Computed values

At the RPBE//r2SCAN+rVV10 level, the reaction Hf(dmae)* + F* + Hdmae(g) → Hf(dmae)2* + HF(g) (dmae = 2-dimethylaminoethoxide) at a top Hf atom (originally bonded to 6 F; already out on the surface, 6.3 Å from its lattice site) on F-covered monoclinic HfO<sub>2</sub>(-111), 18.3 F atoms/nm² (in a rebuilt form of the surface, 1.31 nm² cell) (remark: not checked against measurements; includes a rearrangement of the surface; the last uptake includes an O atom's return to its site; the surface has many rebuilt forms, and lower ones may exist; the surface is metastable, as it has a lower form) shows a reaction energy of the ligand uptake step of -0.15 eV.